cubic ordered Mg0.5Cd0.5Ag [Fm-3m], r²SCAN geometry | HSE06 + Boltzmann transport with a constant mean free path (remark: the same calculation in r2SCAN missed its lab check) | apparent carrier density from the size of the mean Hall coefficient at 295 K 10.4 ×10²² cm⁻³ | Hall mobility at 295 K per nm of mean free path 0.644 cm²/(V s)
monoclinic Rh3Te4 [C2/m], r2SCAN-optimized geometry with lattice parameters b < c < a | r2SCAN + SOC + Boltzmann transport with a constant mean free path (remark: the same calculation in r2SCAN missed its lab check) | apparent carrier density from the size of the mean Hall coefficient at 295 K 1.32 ×10²² cm⁻³ | Hall mobility at 295 K per nm of mean free path 2.05 cm²/(V s)
tetragonal Pt5ZnAs [P4/mmm], r²SCAN geometry | PBEsol + Boltzmann transport with a constant mean free path (remark: the same calculation in r2SCAN missed its lab check) | apparent carrier density from the size of the mean Hall coefficient at 295 K 1.25 ×10²² cm⁻³ | Hall mobility at 295 K per nm of mean free path 3.42 cm²/(V s)
orthorhombic Ba2Pd5Ge4 [Cmce], r2SCAN-relaxed structure, c < a < b | r2SCAN + Boltzmann transport with a constant mean free path (remark: this method missed its lab check; the bands' parts of the mean Hall coefficient nearly cancel, so unequal scattering could change even its sign; so anisotropic that a polycrystal's value can lie far from the mean) | apparent carrier density from the size of the mean Hall coefficient at 295 K 3.19 ×10²² cm⁻³ | Hall mobility at 295 K per nm of mean free path 0.674 cm²/(V s)
A15 Mo3Pt [Pm-3n], r2SCAN structure | r2SCAN + SOC + Boltzmann transport with a constant mean free path (remark: the same calculation in r2SCAN missed its lab check; the lattice has imaginary phonons at 295 K in one or more functionals) | apparent carrier density from the size of the mean Hall coefficient at 295 K 20.3 ×10²² cm⁻³ | Hall mobility at 295 K per nm of mean free path 0.302 cm²/(V s)
L21 Ni2VGa, r²SCAN geometry | r2SCAN + Boltzmann transport with a constant mean free path (remark: this method missed its lab check; the lattice has imaginary phonons at 295 K in one or more functionals) | apparent carrier density from the size of the mean Hall coefficient at 295 K 2.42 ×10²² cm⁻³ | Hall mobility at 295 K per nm of mean free path 2.31 cm²/(V s)
hexagonal BaPtSb [P-6m2], r²SCAN geometry | HSE06 + Boltzmann transport with a constant mean free path (remark: the same calculation in r2SCAN missed its lab check; without dispersion, so weakly bound layers or chains may lie too far apart; so anisotropic that a polycrystal's value can lie far from the mean) | apparent carrier density from the size of the mean Hall coefficient at 295 K 0.897 ×10²² cm⁻³ | Hall mobility at 295 K per nm of mean free path 3.72 cm²/(V s)
orthorhombic LaNiIn4 [Cmcm], after r2SCAN structural relaxation, unit cell with a < c < b | r2SCAN + SOC + Boltzmann transport with a constant mean free path (remark: the same calculation in r2SCAN missed its lab check) | apparent carrier density from the size of the mean Hall coefficient at 295 K 2.76 ×10²² cm⁻³ | Hall mobility at 295 K per nm of mean free path 1.14 cm²/(V s)
YCoAl2 [Cmcm], r2SCAN structure, axes a < c < b | r2SCAN + Boltzmann transport with a constant mean free path (remark: this method missed its lab check) | apparent carrier density from the size of the mean Hall coefficient at 295 K 5.57 ×10²² cm⁻³ | Hall mobility at 295 K per nm of mean free path 0.834 cm²/(V s)
Hf3Al3C5 [P63/mmc], r2SCAN structure | LAK + Boltzmann transport with a constant mean free path (remark: the same calculation in r2SCAN missed its lab check; so anisotropic that a polycrystal's value can lie far from the mean; numerically unsure, as it hardly conducts in one direction) | apparent carrier density from the size of the mean Hall coefficient at 295 K 1.23 ×10²² cm⁻³
orthorhombic Mo2Ni6P3 [Pmmn], after r2SCAN structural relaxation, unit cell with a < c < b | LAK + Boltzmann transport with a constant mean free path (remark: the same calculation in r2SCAN missed its lab check) | apparent carrier density from the size of the mean Hall coefficient at 295 K 1.04 ×10²² cm⁻³ | Hall mobility at 295 K per nm of mean free path 2.70 cm²/(V s)
L21 Ni2VAl, r²SCAN geometry | HSE06 + Boltzmann transport with a constant mean free path (remark: the same calculation in r2SCAN missed its lab check; the lattice has imaginary phonons at 295 K in one or more functionals) | apparent carrier density from the size of the mean Hall coefficient at 295 K 2.24 ×10²² cm⁻³ | Hall mobility at 295 K per nm of mean free path 2.40 cm²/(V s)
hexagonal close-packed Na, r²SCAN geometry | r2SCAN + Boltzmann transport with a constant mean free path (remark: this method missed its lab check) | apparent carrier density from the size of the mean Hall coefficient at 295 K 2.65 ×10²² cm⁻³ | Hall mobility at 295 K per nm of mean free path 1.65 cm²/(V s)
orthorhombic LaNi2In [Pmma], relaxed using the r2SCAN functional, b the shortest axis and c the longest | HSE06 + Boltzmann transport with a constant mean free path (remark: the same calculation in r2SCAN missed its lab check) | apparent carrier density from the size of the mean Hall coefficient at 295 K 4.09 ×10²² cm⁻³ | Hall mobility at 295 K per nm of mean free path 0.854 cm²/(V s)
tetragonal LaRu2Si2 [I4/mmm], r²SCAN geometry | HSE06 + Boltzmann transport with a constant mean free path (remark: the same calculation in r2SCAN missed its lab check; so anisotropic that a polycrystal's value can lie far from the mean) | apparent carrier density from the size of the mean Hall coefficient at 295 K 2.35 ×10²² cm⁻³ | Hall mobility at 295 K per nm of mean free path 1.51 cm²/(V s)
hexagonal BaAu2 [P6/mmm], r²SCAN geometry | PBEsol + Boltzmann transport with a constant mean free path (remark: the same calculation in r2SCAN missed its lab check) | apparent carrier density from the size of the mean Hall coefficient at 295 K 0.856 ×10²² cm⁻³ | Hall mobility at 295 K per nm of mean free path 3.10 cm²/(V s)